Calculated properties

Within r2SCAN, Ag8BC3 (Pm-3m) is found to have a density of 8.622 g/cm³, a mean distance to the nearest neighbour of 2.412 Å, a lattice constant a of 5.596 Å, a mean distance from B to its 8 nearest neighbours of 2.407 Å and a mean distance from C to its 8 nearest neighbours of 2.428 Å. LaCuC<sub>2</sub> (Amm2, orthorhombic) was studied in BEEF-vdW, where its density of states within about 0.2 eV of the Fermi level equals 0.308 states/eV per atom, its mean Fermi velocity equals 3.893 10⁵ m/s, its Drude plasma energy (mean over directions) equals 3.284 eV and its resistivity times mean free path, ρλ (mean over directions) equals 21.95 10⁻¹⁶ Ω m².